First-principles data

Task: estimate the HSE06 hybrid DFT result for Sc$_{4}$As$_{3}$S [Cmmm] (+1% equibiaxial strain in (001)) (remark: without LO-TO splitting).
Answer: highest-frequency Γ mode without LO–TO splitting 288 cm-1

Task: estimate the PET-MAD-S 1.6+D3(BJ) (machine-learned potential) result for GeHfN$_{2}$O [Cm] (remark: without LO-TO splitting).
Answer: highest-frequency Γ mode without LO–TO splitting 919 cm-1

Task: estimate the DFT (PBEsol) result for TiGeO4 [Cmmm] (-1.5% uniaxial strain along [001]) (remark: without LO-TO splitting).
Answer: highest-frequency Γ mode without LO–TO splitting 813 cm-1

Q: What does r2SCAN meta-GGA give for K3ScCl6 [R-3] (+1.6% uniaxial strain along [0001]) (remark: without LO-TO splitting)?
A: The highest-frequency Γ mode without LO–TO splitting is 285 cm-1.

Task: estimate the r2SCAN meta-GGA result for Ba$_{4}$CuPdO$_{6}$ [C2/m] (remark: without LO-TO splitting).
Answer: highest-frequency Γ mode without LO–TO splitting 481 cm-1

Task: estimate the HSE06 hybrid DFT result for SrAgSi [P6$_{3}$/mmc] (at the lattice parameters of SrCuSi) (remark: without LO-TO splitting).
Answer: highest-frequency Γ mode without LO–TO splitting 368 cm-1

Task: estimate the HSE06 hybrid DFT result for ReRh$_{2}$ [Cmcm] (pressure: 7.5 GPa) (remark: without LO-TO splitting).
Answer: highest-frequency Γ mode without LO–TO splitting 277 cm-1

Task: estimate the DFT-LDA result for GeBi$_{4}$STe$_{6}$ [P$\bar{3}$m1] (remark: without LO-TO splitting).
Answer: highest-frequency Γ mode without LO–TO splitting 208 cm-1

Task: estimate the MACE-MPA-0 (machine-learned potential) result for AlTaO$_{4}$ [Cmmm] (remark: without LO-TO splitting).
Answer: highest-frequency Γ mode without LO–TO splitting 800 cm-1

Q: What does PET-OMat-S (machine-learned potential) give for Be$_{2}$Zn$_{5}$S$_{5}$Te$_{2}$ [R3m] (remark: without LO-TO splitting)?
A: The highest-frequency Γ mode without LO–TO splitting is 592 cm-1.

Task: estimate the HSE06 hybrid DFT result for ZnSiAs2 [R3m] (at 4.5 GPa) (remark: without LO-TO splitting).
Answer: highest-frequency Γ mode without LO–TO splitting 478 cm-1

Task: estimate the DFT (PBEsol) result for Pb$_{3}$SeTe$_{2}$ [P$\bar{3}$m1] (remark: without LO-TO splitting).
Answer: highest-frequency Γ mode without LO–TO splitting 130 cm-1

Q: What does HISS+SOC give for Ba2SrIn [P4/mmm] (remark: without LO-TO splitting)?
A: The highest-frequency Γ mode without LO–TO splitting is 88 cm-1.

Task: estimate the DFT (PBEsol) result for Hf$_{3}$Ru$_{2}$Ni [P4/mmm] (remark: without LO-TO splitting).
Answer: highest-frequency Γ mode without LO–TO splitting 200 cm-1

Task: estimate the r2SCAN meta-GGA result for Hg6ZnS2Se5 [R3m] (remark: without LO-TO splitting).
Answer: highest-frequency Γ mode without LO–TO splitting 259 cm-1

Q: What does PET-OMat-S (machine-learned potential) give for BaCuSn$_{3}$ [I4mm] (remark: without LO-TO splitting)?
A: The highest-frequency Γ mode without LO–TO splitting is 162 cm-1.